compound & case & method & remark & transition-state energy referenced to the reactants at infinite separation [eV] & activation energy from the adsorbed state [eV] & E(adsorbed products) − E(separated reactants) [eV] & overall reaction energy, separated reactants to separated products [eV] \\
\hline
amorphous SiO2 surface bearing 4.1 OH groups per nm² & reaction [C6H6N]* + MoO2Cl2 → Cl* + [C6H6N]MoO2Cl at a full inhibitor layer of aniline (bound by aniline + OH* → C6H6N* + H2O; 3.4 per nm²), less one molecule per cell,, cell footprint 1.45 nm² & r²SCAN+rVV10 & not checked against measurements; one patch of a glass that a learned potential made; the slab has a lower form & 0.78 & 1.53 & -0.07 & 0.73 \\